With DFT (PBEsol), we obtain for wurtzite magnesium selenide (P63mc) (remark: without LO-TO splitting) a highest-frequency Γ mode without LO–TO splitting of 289 cm-1.
Calculations on Pd2FeCo (Pmm2) (at the lattice parameters of Mn2FeCo) with DFT (PBE) yield a DOS near E_F (about ±0.2 eV) of 0.752 states/eV per atom, a ⟨v_F⟩ of 3.325 10⁵ m/s, a spin polarization P close to the Fermi level of -37.08 %, a largest single-site spin moment (m_max) of 2.502 Bohr magnetons, a direction-averaged Drude plasma frequency of 5.861 eV and a ρ_0λ averaged over transport directions of 7.625 10⁻¹⁶ Ω m².
With DFT (PBEsol), we obtain for K2Na3F5 (I4/mmm) (remark: without LO-TO splitting) a highest-frequency Γ mode without LO–TO splitting of 358 cm-1.
Calculations on LaIn2N3 (P-3m1) (P3m1 configuration, 17% heteroatomic pairs) with DFT (PBEsol) yield an energy difference ΔE with respect to the P-3m1 arrangement having 33% dissimilar-atom pairs of 36.05 meV atom⁻¹.